DFT results

compound, theory, remark, valence band step from the substrate to the film [eV], conduction band step from the substrate to the film [eV]
film of AgAlS2(101) on AgGaS2(101), r2SCAN+rVV10 with HSE06 band edges, not checked against measurements, -0.31, 0.61